First-principles data

Formula & Functional & Remark & Activation enthalpy at 298 K relative to the separated reactants on the singlet surface [kJ/mol] \\
\hline
protolysis of Al(CH$_{3}$CH(CH$_{3}$)O)(CH$_{3}$)I by HI in the gas phase, giving Al(CH$_{3}$CH(CH$_{3}$)O)I2 and CH$_{4}$ & r²SCAN-D4//ωB97X-D3(BJ) & the same calculation in ωB97M-V missed its lab check on activation energies & 7.8 \\